Computed values

Q: What does r2SCAN+rVV10 give for the Fe2PtPdNi2(110) surface [P4/mmm] (7.4 Å thick)?
A: The density of states within about 0.2 eV of the Fermi level is 0.944 states/eV per atom, the spin polarisation near the Fermi level is -60.59 % and the largest spin moment on one atom is 3.355 μB.

Task: estimate the DFT (r2SCAN) result for a Bi-for-Ti substitution (site 1 of 4) in Ti7NbN8 [R-3m] (3.57% Bi-doped).
Answer: lattice constant a 3.030 Å, lattice constant c 59.51 Å, mean distance from the doped site to its 6 nearest neighbours 2.294 Å and change in volume per atom 2.313 %

Task: estimate the DFT (PBEsol) result for the Ti5C4O(001) surface [Immm] (22.8 Å thick).
Answer: density of states within about 0.2 eV of the Fermi level 0.270 states/eV per atom

Task: estimate the r2SCAN+D3(BJ) result for a neutral Sb vacancy (3-fold site) in Sb2S2Se [C2/m] (vs. pure elements, 30 atoms/cell) (remark: doubtful: it includes the strain energy of another functional's geometry).
Answer: formation energy 2.44 eV

Task: estimate the DFT (PBEsol) result for Ti6CuTe2 [P-62m].
Answer: volume 17.1 Å³ per atom

Q: What does DFT (r2SCAN) give for MnP-type zirconium monotelluride?
A: The density of states within about 0.4 eV of the Fermi level is 0.443 states/eV per atom, the shear modulus (Hill average) is 49.02 GPa, the Young's modulus (Hill average) is 124.7 GPa, the Poisson's ratio (Hill average) is 0.271, the longitudinal speed of sound in a polycrystal is 4.617 km/s and the transverse speed of sound in a polycrystal is 2.586 km/s.

Task: estimate the r2SCAN+rVV10 result for PdCu4Sb [F-43m].
Answer: density of states within about 0.4 eV of the Fermi level 0.399 states/eV per atom

Task: estimate the r2SCAN+SOC result for the LaPt2ZnSi(100) surface [P4/nmm] (8.4 Å thick) (remark: doubtful: it includes the strain energy of another functional's geometry).
Answer: surface energy 1.17 J/m²

Task: estimate the HSE03 result for the GdCu2Ge2(100) surface [I4/mmm] (6.0 Å thick) (remark: doubtful: it includes the strain energy of another functional's geometry).
Answer: surface energy 1.49 J/m²

Task: estimate the r2SCAN+D3(BJ) result for cadmium tin arsenide [P-4m2].
Answer: calculated gap between filled and empty levels 0.000 eV

Q: What does DFT (PBEsol) give for a (11-20)-oriented slab of PdAgSn2 (around 10 Å in thickness)?
A: The density of states within about 0.2 eV of the Fermi level is 0.438 states/eV per atom.

Q: What does hybrid DFT (HSE06) give for Ta3NbMo4 [Im-3m]?
A: The formation energy is -0.19 eV per atom.

Task: estimate the DFT (PBEsol) result for K4TlInCl6 [C2/m].
Answer: electron effective mass 0.56 electron masses

Task: estimate the mBEEF result for a Cl-for-S substitution (next to 3 Sn) in HfSnS2Se2 [C2/m] (substituted fraction x = 1/8) (remark: doubtful: it includes the strain energy of another functional's geometry).
Answer: substitution energy -0.32 eV

Measurements on SiO2 (amorphous) find an ionisation energy of 9.4 eV.
Task: estimate the DFT (r2SCAN) result for the (001) surface of stishovite (SiO2) [P42/mnm] (9.4 Å film).
Answer: ionization energy 7.01 eV

Task: estimate the r2SCAN+rVV10 result for the PdNiF6(11-20) surface [R-3] (9.8 Å thick).
Answer: magnetic moment 0.25 μB per atom

Task: estimate the DFT (PBEsol) result for AuGeP2 [I-42d].
Answer: calculated band gap 0.00 eV

Task: estimate the DFT (r2SCAN) result for LaCoNiAs2 [I-4m2].
Answer: density of states within about 0.2 eV of the Fermi level 0.639 states/eV per atom, spin polarisation near the Fermi level -37.79 % and largest spin moment on one atom 1.269 μB

Q: What does DFT (PBEsol) give for the PtAl4Ge(101) surface [P4/mmm] (10.3 Å thick)?
A: The surface energy is 0.99 J/m².

Task: estimate the DFT (PBEsol) result for Ba3Ca3As4P2 [R32].
Answer: bulk modulus 44 GPa

Task: estimate the hybrid DFT (HSE06) result for LaTl2P2S7 [C2/m].
Answer: calculated widest gap near the Fermi level 3.234 eV and calculated gap between filled and empty levels 3.234 eV

Q: What does hybrid DFT (HSE06) give for the In2Ga2S5Se(100) surface [C2] (9.3 Å thick) (remark: doubtful: the cells may differ in a second way, such as a distortion that only some of them made, so their differences needn't come from the stated change)?
A: The electron affinity is 4.24 eV.

Task: estimate the vdW-DF result for the Rh5Pd(110) surface [P4/mmm] (7.6 Å thick).
Answer: density of states within about 0.2 eV of the Fermi level 1.899 states/eV per atom

Task: estimate the hybrid DFT (HSE06) result for the MnFeSi2(100) surface [P21] (4.4 Å thick).
Answer: density of states within about 0.2 eV of the Fermi level 0.260 states/eV per atom, spin polarisation near the Fermi level -2.59 % and largest spin moment on one atom 3.553 μB

Q: What does DFT (PBEsol) give for the scheelite gadolinium niobate(001) surface (8.3 Å thick)?
A: The mean distance to the nearest neighbour is 1.932 Å, the distance between the film's outermost nuclei is 7.315 Å and the shortest distance between two atoms is 1.827 Å.

Q: What does WC give for a (010)-oriented slab of TiRu3Al2 (approximately 13 Å thick, {110} in cubic notation, with silver replacing the outermost aluminum)?
A: The density of states within about 0.2 eV of the Fermi level is 0.972 states/eV per atom.

Task: estimate the PET-OMat-S (machine-learned potential) result for the La3Rh4Ga2(010) surface [C2/m] (6.3 Å thick).
Answer: surface energy 1.03 J/m²

Task: estimate the r2SCAN+rVV10 result for the HfTiMnRh(110) surface [P4mm] (6.5 Å thick) (remark: doubtful).
Answer: work function 4.24 eV

Task: estimate the DFT (r2SCAN) result for a neutral Ir vacancy in Fe3Ir [Fm-3m] (simulation box of 32 atoms).
Answer: mean outward shift of the defect site's first shell of neighbours -0.114 Å and largest shift of a host atom 0.114 Å

Task: estimate the rVV10 result for La3ScH4I8 [Imm2].
Answer: volume 28.7 Å³ per atom

Q: What does MACE-MPA-0 (machine-learned potential) give for VRu3Si2 [P4/mmm]?
A: The lowest optical phonon at the zone centre (negative if imaginary) is 105.7 cm⁻¹.

Q: What does DFT (PBEsol) give for Ga2AlP3 [P3m1]?
A: The lattice constant a is 3.853 Å and the lattice constant c is 18.86 Å.